Simulation summary

## protolytic elimination of HCl from NbCl4F + HF to form NbCl3F2 in the gas phase
ωB97X-D3(BJ) results
Nb-F distance (new bond in the first product): 1.86 Å
Nb-F Mayer bond order (new bond in the first product): 0.97
Hirshfeld charge on the Nb in the first product: 0.87 e
H-Cl distance (new bond in the second product): 1.28 Å
H-Cl Mayer bond order (new bond in the second product): 0.99